optB86b-vdW run on NbO₄Zr (P4̄m2) finished: density of states within about 0.2 eV of the Fermi level = 0.652 states/eV per atom
SevenNet-l3i5+D3(BJ) (machine-learned potential) run on lanthanum yttrium oxide (LaYO₃) (P3m1), -1% (101̄0) biaxial strain finished: energy relative to the unstrained cell = 0.668 meV/atom, mean in-plane stress, positive in tension = -0.731 GPa